BaBe2O3 (space group R3); diffusion Monte Carlo on cohesion (with LDA's fixed nodes); DMC atomization energy per atom: 5.73 eV/atom
tetragonal PbTiO3; diffusion Monte Carlo on cohesion (with LDA's fixed nodes); DMC atomization energy per atom: 5.56 eV/atom